Calculated properties

[DFT-r2SCAN] Ta2CaO6 in C2/m, #12: average nearest-neighbor distance around Ta (CN = 5) = 1.977 Å